Within DFT (r2SCAN), B-doped InAs (F-43m, 2.8×10²⁰ cm⁻³, 1.56% of In sites substituted) (neutral dopants in a periodic supercell, lattice constants fixed at the undoped r2SCAN+rVV10 values, without SOC) (remark: not checked against measurements) is found to have a computed undoped band-gap energy E$_{g0}$ of 0.128 eV and a computed minimum filled-to-empty band gap E$_{gap}$ of the doped material across the Brillouin-zone sampling points of 0.066 eV.
hexagonal WSe$_{2}$ (2H, P63/mmc) with 6.25% S occupancy of the Se site (2.0×10²¹ S atoms/cm³) (layered bulk, neutral dopants in a periodic supercell, undoped r2SCAN+rVV10 lattice parameters, without SOC) was studied in LAK on r2SCAN+rVV10 geometries (remark: not checked against measurements), where its computed undoped band-gap energy E$_{g0}$ equals 1.201 eV and its computed minimum filled-to-empty band gap E$_{gap}$ of the doped material across the Brillouin-zone sampling points equals 1.197 eV.
Within LAK on r2SCAN geometries, P63mc 4H-SiC with 2.78% Cd occupancy of the Si sublattice (1.3×10²¹ cm⁻³) (neutral dopant in a periodic supercell, hexagonal site with 4 C neighbors, undoped r2SCAN lattice parameters, 3m site symmetry, without SOC) (remark: not checked against measurements) is found to have a computed undoped band-gap energy E$_{g0}$ of 3.008 eV.
Within LAK on r2SCAN geometries, Cd-substituted Si (Fd-3m, dopant site fraction 3.12%, dopant density 1.5×10²¹ cm⁻³) (periodic charge-neutral doping, pristine r2SCAN lattice constants, SOC not included) (remark: not checked against measurements) is found to have a computed undoped band-gap energy E$_{g0}$ of 1.137 eV.
Within LAK on r2SCAN geometries, C-doped InSb (F-43m, 9.0×10²⁰ cm⁻³, 6.25% of In sites substituted) (neutral dopants in a periodic supercell, lattice constants fixed at the undoped r2SCAN+rVV10 values, without SOC) (remark: not checked against measurements) is found to have a computed undoped band-gap energy E$_{g0}$ of 0.350 eV.
Within LAK on r2SCAN geometries, GaAlAs$_{2}$ in the P-4m2 structure with 3.12% substitution of Ga by Si (3.4×10²⁰ cm⁻³) (periodically doped ordered alloy, neutral impurities, r2SCAN cell parameters from before doping, excluding SOC) (remark: not checked against measurements) is found to have a computed undoped band-gap energy E$_{g0}$ of 1.812 eV.
Within HSE06 on r2SCAN geometries, InGaZnO$_{4}$ (R3m) containing 1.4×10²¹ cm⁻³ of Pb_In defects (11.1% of In sites) (crystal with separate Ga and Zn layers, neutral dopants in a periodic supercell, undoped r2SCAN lattice parameters, without SOC) (remark: not checked against measurements) is found to have a computed undoped band-gap energy E$_{g0}$ of 2.995 eV and a computed minimum filled-to-empty band gap E$_{gap}$ of the doped material across the Brillouin-zone sampling points of 0.467 eV.
orthorhombic Pmc2₁ MgZnO$_{2}$ with Sb at 2.6×10²¹ cm⁻³ on 12.5% of Mg sites (ordered (non-random) alloy, ordered array of neutral dopants, undoped-host r2SCAN cell, site point group Cs, SOC off) was studied in HSE06 on r2SCAN geometries (remark: not checked against measurements), where its computed undoped band-gap energy E$_{g0}$ equals 3.845 eV.